Relaxed structures from a DFT study of Cu on Si's site at the Si core of the 90° Shockley partial in SiC (F-43m)

They can include metastable forms and reference structures, such as a clean host or a free molecule. Learned potentials proposed many of the starting structures, and made any amorphous part.

The defect in the dipole's cell (C288CuSi287, charge -1), relaxed in r2SCAN:
576
Lattice="15.0888 -15.1411 0.0158 16.9147 15.1411 -0.0209 0 0 12.3218" pbc="T T T"
Si 17.469 -12.286 0.014
C 12.056 -10.418 0.012
C 17.398 -10.396 0.009
Si 13.839 -9.78 0.011
C 8.443 -7.884 0.019
C 13.825 -7.885 0.008
Si 15.609 -7.255 0.007
Si 10.243 -7.243 0.007
C 15.645 -5.364 0.005
C 20.927 -5.376 0.006
Si 22.701 -4.785 0.022
Si 6.617 -4.68 0.017
Si 12.088 -4.717 0.004
Si 17.432 -4.734 0.003
C 22.754 -2.898 0.023
C 27.849 -2.917 0.008
C 6.557 -2.787 0.014
C 12.189 -2.826 0.003
C 17.537 -2.844 0
Si 2.892 -2.192 0.013
Si 14.022 -2.203 0.002
C 2.636 -0.306 0.031
C 14.269 -0.316 0.003
Si 0.828 0.322 0.004
Si 6.161 0.397 0.021
C 16.263 2.209 -0.002
C 27.27 2.157 0.006
Si 18.068 2.842 -0.006
Si 29.048 2.828 -0.005
Si 12.774 2.869 0.001
C 12.842 4.742 0.003
C 18.147 4.734 0.001
C 23.548 4.682 0.03
Si 25.352 5.332 0.006
Si 9.338 5.383 -0.008
Si 14.611 5.364 0.002
Si 19.946 5.357 0.005
C 9.341 7.244 -0.003
C 14.63 7.247 0.006
C 19.967 7.256 0.003
Si 11.103 7.85 0.02
Si 16.397 7.884 0
Si 21.76 7.894 0.009
C 11.084 9.715 0.047
C 16.366 9.773 -0.003
C 21.742 9.797 -0.001
Si 12.829 10.354 0.006
Si 18.133 10.411 -0.006
C 18.041 12.3 -0.014
Si 14.476 12.907 -0.016
Si 10.83 0.455 0.071
Si 23.542 2.757 0.066
Si 24.525 -2.323 0.171
C 25.058 -0.499 0.607
C 26.593 -0.494 1.316
Cu 8.688 0.423 1.276
C 13.057 -12.937 1.547
C 14.741 -10.408 1.55
C 20.034 -10.363 1.532
Si 16.51 -9.772 1.548
C 11.132 -7.892 1.55
C 16.493 -7.885 1.546
C 21.775 -7.875 1.538
Si 12.93 -7.255 1.549
Si 18.263 -7.25 1.544
Si 23.546 -7.293 1.55
C 12.967 -5.355 1.549
C 18.293 -5.367 1.543
Si 20.067 -4.751 1.545
Si 9.37 -4.667 1.52
Si 14.77 -4.731 1.546
C 20.149 -2.866 1.539
C 9.413 -2.759 1.462
C 14.876 -2.839 1.546
Si 11.297 -2.164 1.528
Si 16.69 -2.206 1.538
C 22.171 -0.38 1.489
C 16.926 -0.319 1.522
Si 13.44 0.333 1.542
Si 18.752 0.312 1.497
Si 30.182 0.311 1.511
C 3.272 2.231 1.533
C 13.617 2.216 1.537
C 18.953 2.2 1.527
C 8.41 2.409 1.505
Si 15.402 2.846 1.537
Si 20.789 2.806 1.533
Si 4.999 2.905 1.52
Si 10.135 2.917 1.549
C 15.484 4.733 1.541
C 20.843 4.71 1.543
C 26.244 4.664 1.54
C 10.22 4.789 1.537
Si 6.703 5.404 1.51
Si 11.974 5.374 1.547
Si 17.266 5.367 1.54
C 17.288 7.258 1.541
Si 13.745 7.87 1.548
Si 19.071 7.893 1.541
C 13.717 9.749 1.549
C 19.046 9.79 1.537
Si 15.466 10.395 1.537
Si 20.831 10.438 1.538
C 15.377 12.281 1.524
Si 17.118 12.931 1.524
C 16.897 14.821 1.517
Si 14.821 -12.297 1.551
Si 11.133 -9.806 1.554
Si 7.546 -7.23 1.562
C 23.543 -5.442 1.559
C 7.553 -5.303 1.553
Si 25.293 -4.838 1.625
C 3.841 -2.806 1.557
Si 21.924 -2.271 1.553
Si 26.968 -2.33 1.555
Si 5.64 -2.135 1.571
C 11.646 -0.291 1.553
C 5.385 -0.248 1.597
Si 3.517 0.346 1.556
Si 26.271 2.727 1.553
Si 22.652 5.33 1.568
C 11.989 7.242 1.556
C 22.667 7.252 1.551
C 25.266 -2.994 1.715
C 24.383 2.107 1.657
Si 23.92 0.233 1.869
Si 8.624 -2.104 3.048
C 29.284 -0.337 3.011
Si 21.337 0.27 3.017
Si 27.406 0.264 2.964
Si 7.581 2.966 3.017
C 15.721 -12.927 3.089
Si 17.474 -12.288 3.092
C 12.053 -10.426 3.09
C 17.398 -10.402 3.087
Si 13.837 -9.784 3.088
Si 19.154 -9.76 3.082
C 8.443 -7.889 3.099
C 13.825 -7.889 3.087
C 19.132 -7.885 3.083
Si 15.609 -7.257 3.085
Si 20.896 -7.271 3.081
Si 10.239 -7.236 3.089
C 15.646 -5.367 3.084
C 20.903 -5.411 3.085
C 10.26 -5.317 3.08
Si 22.67 -4.844 3.091
Si 12.077 -4.705 3.088
Si 17.431 -4.734 3.082
Si 6.658 -4.634 3.099
C 22.677 -3.017 3.089
C 27.852 -2.903 3.102
C 12.156 -2.805 3.09
C 17.533 -2.846 3.078
C 6.653 -2.678 3.101
Si 2.88 -2.195 3.088
Si 14.009 -2.195 3.085
Si 19.323 -2.222 3.076
C 9.15 -0.355 3.082
C 2.642 -0.305 3.08
C 14.261 -0.31 3.09
C 19.542 -0.333 3.054
Si 0.838 0.323 3.067
Si 10.81 0.346 3.107
Si 16.08 0.323 3.073
C 11.005 2.237 3.072
C 16.271 2.21 3.072
C 21.654 2.157 3.096
C 27.245 2.162 3.065
C 5.821 2.359 3.08
Si 18.075 2.84 3.07
Si 29.037 2.817 3.061
Si 12.766 2.851 3.081
C 12.842 4.735 3.084
C 18.153 4.734 3.077
C 23.544 4.68 3.13
C 7.567 4.829 3.064
Si 25.352 5.327 3.088
Si 9.335 5.397 3.071
Si 14.61 5.361 3.083
Si 19.951 5.358 3.082
C 14.628 7.244 3.085
C 9.339 7.256 3.082
C 19.975 7.264 3.081
Si 11.106 7.846 3.101
Si 16.395 7.882 3.081
Si 21.772 7.907 3.087
C 11.093 9.701 3.129
C 16.363 9.771 3.077
C 21.765 9.827 3.079
Si 12.829 10.358 3.094
Si 18.129 10.409 3.075
C 18.034 12.297 3.065
Si 14.47 12.916 3.056
Si 6.055 0.513 3.208
Si 23.531 2.758 3.186
Si 24.358 -2.347 3.267
C 23.844 -0.512 3.732
Si 8.134 0.501 4.291
C 22.303 -0.5 4.403
C 26.737 -0.381 4.548
C 13.041 -12.941 4.623
Si 14.813 -12.303 4.627
C 14.736 -10.412 4.629
C 20.026 -10.358 4.635
Si 11.152 -9.785 4.632
Si 16.506 -9.775 4.627
C 11.143 -7.881 4.627
C 16.489 -7.887 4.626
C 21.773 -7.866 4.628
Si 12.936 -7.25 4.626
Si 18.259 -7.253 4.622
Si 23.545 -7.282 4.637
Si 7.544 -7.234 4.64
C 12.973 -5.355 4.621
C 18.287 -5.373 4.623
C 23.545 -5.425 4.645
C 7.55 -5.311 4.638
Si 20.06 -4.763 4.622
Si 9.369 -4.678 4.638
Si 14.773 -4.729 4.622
C 20.135 -2.889 4.62
C 3.812 -2.831 4.626
C 9.405 -2.775 4.646
C 14.881 -2.84 4.618
Si 21.906 -2.327 4.611
Si 26.963 -2.273 4.632
Si 16.692 -2.204 4.617
Si 5.585 -2.145 4.627
Si 11.287 -2.147 4.649
C 16.926 -0.317 4.611
Si 3.434 0.336 4.642
Si 13.431 0.337 4.647
Si 18.732 0.316 4.597
Si 30.161 0.308 4.57
C 3.253 2.23 4.625
C 13.635 2.221 4.619
C 18.941 2.206 4.614
C 8.432 2.327 4.565
Si 15.414 2.846 4.615
Si 20.769 2.82 4.62
Si 26.341 2.806 4.638
Si 4.98 2.911 4.622
Si 10.185 2.904 4.601
C 15.49 4.735 4.62
C 20.835 4.72 4.627
C 26.28 4.708 4.623
C 10.211 4.773 4.611
Si 22.645 5.341 4.65
Si 6.694 5.414 4.6
Si 11.977 5.37 4.625
Si 17.27 5.365 4.619
C 11.987 7.238 4.638
C 17.289 7.256 4.62
C 22.663 7.256 4.632
Si 13.746 7.867 4.627
Si 19.07 7.887 4.621
C 13.719 9.742 4.628
C 19.039 9.78 4.615
Si 15.465 10.396 4.616
Si 20.819 10.423 4.616
C 15.375 12.287 4.603
Si 17.117 12.932 4.602
C 16.897 14.824 4.581
Si 25.302 -4.826 4.683
C 25.28 -2.973 4.74
C 5.177 -0.281 4.673
C 11.613 -0.265 4.689
C 24.557 2.141 4.742
Si 24.99 0.259 4.954
C 7.802 -0.29 5.995
Si 21.509 0.262 6.047
Si 8.321 -2.144 6.102
C 19.627 -0.335 6.099
C 29.367 -0.34 6.127
Si 27.572 0.263 6.082
C 21.686 2.159 6.137
C 5.869 2.259 6.15
Si 7.585 2.938 6.104
C 7.572 4.798 6.133
Si 9.339 5.389 6.147
C 18.035 12.298 6.148
Si 14.476 12.907 6.144
C 15.709 -12.928 6.171
Si 17.459 -12.285 6.172
C 12.057 -10.419 6.173
C 17.393 -10.396 6.169
Si 13.839 -9.781 6.171
Si 19.146 -9.739 6.163
C 8.444 -7.887 6.18
C 13.825 -7.886 6.168
C 19.134 -7.863 6.165
Si 15.609 -7.255 6.166
Si 10.246 -7.249 6.17
Si 20.903 -7.246 6.164
C 15.646 -5.363 6.164
C 20.926 -5.372 6.168
C 10.279 -5.346 6.16
Si 22.7 -4.784 6.183
Si 6.604 -4.696 6.175
Si 12.091 -4.718 6.162
Si 17.431 -4.732 6.162
C 22.754 -2.897 6.185
C 27.849 -2.916 6.169
C 6.524 -2.809 6.172
C 12.198 -2.828 6.157
C 17.536 -2.841 6.158
Si 2.881 -2.195 6.173
Si 14.031 -2.197 6.16
Si 19.334 -2.218 6.151
C 2.62 -0.308 6.189
C 14.304 -0.315 6.161
Si 0.819 0.321 6.163
Si 16.09 0.323 6.15
Si 6.046 0.36 6.182
C 16.275 2.212 6.157
C 27.27 2.156 6.167
C 11.072 2.352 6.154
Si 18.074 2.844 6.154
Si 23.542 2.757 6.227
Si 29.048 2.827 6.156
Si 12.82 2.899 6.158
C 18.151 4.734 6.161
C 23.547 4.681 6.191
C 12.866 4.767 6.165
Si 25.352 5.33 6.167
Si 14.626 5.378 6.163
Si 19.947 5.356 6.166
C 9.338 7.246 6.159
C 14.636 7.256 6.167
C 19.966 7.253 6.164
Si 11.102 7.852 6.18
Si 16.4 7.888 6.161
Si 21.756 7.888 6.169
C 11.083 9.716 6.208
C 16.366 9.775 6.158
C 21.732 9.787 6.16
Si 12.829 10.355 6.167
Si 18.131 10.41 6.155
Si 24.525 -2.323 6.332
Si 10.92 0.501 6.276
C 25.058 -0.499 6.768
Si 8.818 0.507 7.308
C 26.594 -0.494 7.478
C 9.417 -2.743 7.615
C 22.169 -0.379 7.649
C 8.446 2.322 7.627
C 13.056 -12.938 7.71
Si 14.819 -12.297 7.713
C 14.739 -10.408 7.711
C 20.026 -10.359 7.691
Si 11.135 -9.809 7.715
Si 16.508 -9.772 7.71
C 11.134 -7.896 7.711
C 16.491 -7.884 7.707
C 21.772 -7.873 7.699
Si 12.932 -7.258 7.709
Si 23.544 -7.291 7.711
Si 7.547 -7.231 7.722
Si 18.261 -7.248 7.705
C 12.971 -5.358 7.707
C 18.291 -5.365 7.704
C 23.543 -5.442 7.72
C 7.554 -5.301 7.711
Si 9.374 -4.666 7.672
Si 14.773 -4.73 7.706
Si 20.065 -4.747 7.706
C 20.148 -2.863 7.7
C 3.828 -2.815 7.719
C 14.882 -2.838 7.706
Si 21.923 -2.27 7.714
Si 26.968 -2.33 7.716
Si 11.339 -2.155 7.681
Si 16.695 -2.203 7.698
Si 5.614 -2.142 7.731
C 11.761 -0.301 7.735
C 16.936 -0.316 7.687
Si 3.482 0.343 7.725
Si 13.5 0.327 7.71
Si 18.757 0.313 7.659
Si 30.182 0.31 7.675
C 3.257 2.23 7.694
C 13.646 2.22 7.7
C 18.955 2.201 7.69
Si 26.271 2.726 7.714
Si 15.419 2.85 7.7
Si 20.79 2.806 7.695
Si 4.978 2.91 7.676
Si 10.195 2.947 7.682
C 15.493 4.737 7.703
C 20.844 4.71 7.705
C 26.244 4.663 7.702
C 10.216 4.798 7.699
Si 22.653 5.33 7.73
Si 6.692 5.409 7.668
Si 11.985 5.38 7.704
Si 17.271 5.369 7.702
C 11.988 7.245 7.717
C 17.29 7.26 7.702
C 22.668 7.252 7.712
Si 13.747 7.873 7.708
Si 19.071 7.892 7.702
C 13.716 9.75 7.71
C 19.043 9.787 7.699
Si 15.466 10.396 7.699
Si 20.825 10.432 7.699
C 15.376 12.281 7.686
Si 17.117 12.931 7.687
C 16.898 14.822 7.683
Si 25.293 -4.838 7.787
C 5.317 -0.257 7.769
C 24.382 2.107 7.818
C 25.265 -2.994 7.877
Si 23.919 0.233 8.03
C 9.114 -0.279 9.012
Si 27.406 0.264 9.126
C 17.396 -10.401 9.249
Si 19.151 -9.758 9.244
C 13.825 -7.89 9.249
C 19.13 -7.883 9.244
Si 15.609 -7.257 9.247
Si 20.894 -7.268 9.241
Si 10.241 -7.236 9.247
C 15.647 -5.366 9.246
C 20.902 -5.409 9.245
C 10.264 -5.314 9.233
Si 12.085 -4.709 9.245
Si 17.431 -4.733 9.244
C 22.676 -3.016 9.25
C 12.174 -2.812 9.249
C 17.534 -2.845 9.241
Si 14.024 -2.195 9.247
Si 19.323 -2.22 9.238
Si 8.615 -2.102 9.187
C 19.543 -0.332 9.218
C 29.284 -0.337 9.174
Si 0.837 0.323 9.238
Si 10.867 0.345 9.227
Si 16.098 0.323 9.245
Si 21.338 0.271 9.18
C 11.011 2.237 9.216
C 16.276 2.211 9.241
C 27.245 2.162 9.227
C 5.812 2.364 9.223
Si 18.079 2.842 9.235
Si 29.037 2.817 9.224
Si 12.779 2.853 9.232
Si 7.569 2.958 9.172
C 12.842 4.735 9.243
C 18.155 4.736 9.24
C 7.573 4.814 9.198
Si 25.353 5.328 9.25
Si 9.336 5.4 9.234
Si 14.612 5.362 9.242
Si 19.953 5.36 9.244
C 14.628 7.244 9.246
C 9.337 7.256 9.243
C 19.977 7.265 9.242
Si 16.396 7.883 9.242
Si 21.773 7.908 9.248
C 16.363 9.771 9.239
C 21.767 9.83 9.238
Si 18.13 10.409 9.237
C 18.034 12.298 9.229
Si 14.47 12.916 9.218
C 15.719 -12.927 9.253
Si 17.471 -12.287 9.257
C 12.053 -10.427 9.252
Si 13.837 -9.785 9.251
C 8.444 -7.886 9.26
Si 22.669 -4.843 9.253
Si 6.66 -4.632 9.256
C 27.852 -2.903 9.264
C 6.658 -2.668 9.253
Si 2.881 -2.195 9.256
C 2.641 -0.304 9.26
C 14.292 -0.31 9.269
Si 6.023 0.512 9.349
C 21.655 2.158 9.258
Si 23.531 2.758 9.348
C 23.545 4.682 9.291
Si 11.106 7.846 9.263
C 11.092 9.7 9.291
Si 12.829 10.357 9.256
Si 24.358 -2.347 9.429
C 23.845 -0.512 9.893
Si 8.124 0.525 10.334
C 22.303 -0.5 10.565
C 26.736 -0.381 10.71
Si 30.161 0.308 10.734
C 8.418 2.335 10.693
Si 10.164 2.898 10.746
C 16.897 14.824 10.748
C 13.042 -12.941 10.786
Si 14.815 -12.302 10.791
C 14.737 -10.411 10.792
C 20.029 -10.356 10.791
Si 11.152 -9.784 10.793
Si 16.507 -9.775 10.79
C 11.142 -7.878 10.787
C 16.489 -7.887 10.788
C 21.775 -7.869 10.779
Si 12.937 -7.25 10.788
Si 18.26 -7.254 10.785
Si 23.546 -7.282 10.8
Si 7.546 -7.229 10.801
C 12.973 -5.355 10.784
C 18.287 -5.373 10.785
C 23.545 -5.425 10.805
C 7.556 -5.3 10.796
Si 20.06 -4.764 10.784
Si 25.302 -4.827 10.845
Si 9.375 -4.667 10.785
Si 14.775 -4.731 10.785
C 20.135 -2.889 10.782
C 3.828 -2.823 10.788
C 9.429 -2.753 10.774
C 14.883 -2.841 10.785
Si 21.906 -2.327 10.772
Si 26.963 -2.273 10.794
Si 11.297 -2.173 10.801
Si 16.694 -2.205 10.782
Si 5.61 -2.131 10.799
C 11.561 -0.283 10.833
C 16.93 -0.318 10.783
Si 3.459 0.34 10.817
Si 13.425 0.337 10.801
Si 18.735 0.316 10.765
C 3.263 2.232 10.785
C 13.615 2.217 10.783
C 18.942 2.206 10.779
Si 15.406 2.845 10.779
Si 20.77 2.821 10.783
Si 26.341 2.806 10.8
Si 4.989 2.915 10.784
C 15.484 4.732 10.782
C 20.837 4.721 10.789
C 26.28 4.71 10.785
C 10.209 4.766 10.768
Si 22.646 5.343 10.812
Si 6.699 5.409 10.755
Si 11.972 5.365 10.784
Si 17.268 5.365 10.781
C 11.985 7.233 10.799
C 17.288 7.256 10.781
C 22.665 7.26 10.793
Si 13.744 7.864 10.788
Si 19.071 7.889 10.782
C 13.718 9.74 10.789
C 19.044 9.784 10.776
Si 15.465 10.395 10.778
Si 20.826 10.43 10.778
C 15.375 12.286 10.765
Si 17.118 12.932 10.765
C 25.28 -2.973 10.901
C 5.223 -0.268 10.855
C 24.557 2.142 10.903
Si 24.99 0.259 11.115
C 7.971 -0.305 11.972
Si 21.51 0.261 12.209
Si 27.571 0.263 12.243
C 15.716 -12.927 12.333
Si 19.153 -9.742 12.326
C 19.137 -7.866 12.325
Si 20.908 -7.251 12.323
C 10.274 -5.337 12.317
Si 19.335 -2.22 12.314
Si 8.374 -2.108 12.254
C 19.629 -0.336 12.263
C 29.365 -0.34 12.288
Si 16.075 0.321 12.314
C 21.686 2.159 12.299
C 5.883 2.272 12.304
C 10.994 2.292 12.314
Si 7.606 2.936 12.296
C 7.573 4.808 12.278
